Computed values

## CuRuZr₄ [Cmmm, no. 65]
DFT (r2SCAN) results
absorption of a small sphere in water (400 to 700 nm): 13 μm²/μm³
absorption of a small sphere in water (700 to 1350 nm): 3.8 μm²/μm³